[HSE06 hybrid DFT] K2NaNbSe4(100) surface (I-42m), film thickness 4.0 Å: nearest-neighbor distance averaged over all atoms = 2.746 Å, slab thickness d between the centres of the outermost atoms = 2.542 Å, minimum interatomic distance = 2.418 Å
[HSE06 hybrid DFT] Zn2ZrF8(001) surface (C2/m), film thickness 8.5 Å: nearest-neighbor distance averaged over all atoms = 1.985 Å, slab thickness d between the centres of the outermost atoms = 6.888 Å, minimum interatomic distance = 1.915 Å
[r2SCAN meta-GGA] Ta5W3 (P4/mmm), (110) surface, 11.4 Å film: nearest-neighbor distance averaged over all atoms = 2.729 Å, slab thickness d between the centres of the outermost atoms = 9.055 Å, minimum interatomic distance = 2.695 Å
[HSE06 hybrid DFT] Mg2ZnS2Se(110) surface (Cmc21), film thickness 6.0 Å: nearest-neighbor distance averaged over all atoms = 2.340 Å, slab thickness d between the centres of the outermost atoms = 4.452 Å, minimum interatomic distance = 2.256 Å
[HSE06 hybrid DFT] BaAu2GeTe4(010) surface (I222), film thickness 15.9 Å: nearest-neighbor distance averaged over all atoms = 2.724 Å, slab thickness d between the centres of the outermost atoms = 16.02 Å, minimum interatomic distance = 2.598 Å
[DFT (PBEsol)] WCrFeAl(110) surface (F-43m), film thickness 6.2 Å: nearest-neighbor distance averaged over all atoms = 2.468 Å, slab thickness d between the centres of the outermost atoms = 4.531 Å, minimum interatomic distance = 2.417 Å
[DFT (PBEsol)] Co4PdAl5(110) surface (P4/mmm), film thickness 6.0 Å: nearest-neighbor distance averaged over all atoms = 2.446 Å, slab thickness d between the centres of the outermost atoms = 4.168 Å, minimum interatomic distance = 2.393 Å
[HSE06 hybrid DFT] Cd5SSeTe3(010) surface (Cm), film thickness 4.4 Å: nearest-neighbor distance averaged over all atoms = 2.613 Å, slab thickness d between the centres of the outermost atoms = 3.224 Å, minimum interatomic distance = 2.460 Å
[r2SCAN meta-GGA] Sc4SnC2Se (P-6m2), (11-20) surface, 5.1 Å film: nearest-neighbor distance averaged over all atoms = 2.326 Å, slab thickness d between the centres of the outermost atoms = 4.503 Å, minimum interatomic distance = 2.097 Å
[DFT (PBEsol)] GdVO4(001) surface (I41/a), film thickness 11.3 Å: nearest-neighbor distance averaged over all atoms = 1.816 Å, slab thickness d between the centres of the outermost atoms = 10.22 Å, minimum interatomic distance = 1.688 Å
[HSE06 hybrid DFT] CaHgI2(11-20) surface (R-3m), film thickness 15.4 Å: nearest-neighbor distance averaged over all atoms = 3.246 Å, slab thickness d between the centres of the outermost atoms = 13.90 Å, minimum interatomic distance = 2.973 Å
[r2SCAN meta-GGA] Nb5Ge(010) surface (Cmmm), film thickness 13.5 Å: nearest-neighbor distance averaged over all atoms = 2.779 Å, slab thickness d between the centres of the outermost atoms = 11.21 Å, minimum interatomic distance = 2.755 Å
[r2SCAN meta-GGA] Ca3Pt2Au(100) surface (Cmmm), film thickness 4.9 Å: nearest-neighbor distance averaged over all atoms = 2.895 Å, slab thickness d between the centres of the outermost atoms = 2.874 Å, minimum interatomic distance = 2.846 Å
[r2SCAN meta-GGA] BaCu2In(11-20) surface (R-3m), film thickness 4.5 Å: nearest-neighbor distance averaged over all atoms = 2.681 Å, slab thickness d between the centres of the outermost atoms = 2.666 Å, minimum interatomic distance = 2.452 Å
[r2SCAN meta-GGA] Co2Pt2Ni7(110) surface (C2/m), film thickness 9.7 Å: nearest-neighbor distance averaged over all atoms = 2.423 Å, slab thickness d between the centres of the outermost atoms = 9.251 Å, minimum interatomic distance = 2.338 Å
[DFT (PBEsol)] ZrIrSi, slab cut parallel to the (100) plane, about 13 Å thick, with tin in place of the outermost silicon: nearest-neighbor distance averaged over all atoms = 2.533 Å, thickness between the outermost atoms = 13.64 Å, distance from a substituted site to the nearest host atom in the film = 2.603 Å